C15H14O5 [P21, #4] by r²SCAN+rVV10 => heat of formation -0.24 eV atom⁻¹
C14H26AuF6N10Ni2O4P [P-1, #2] by r²SCAN+rVV10 => heat of formation -0.55 eV atom⁻¹
TlAuPaTe4 [P21/m] by r²SCAN+rVV10 => heat of formation -0.56 eV atom⁻¹
Ba2InCrTe5 [Cmc21, #36] by r²SCAN+rVV10 => heat of formation -1.14 eV atom⁻¹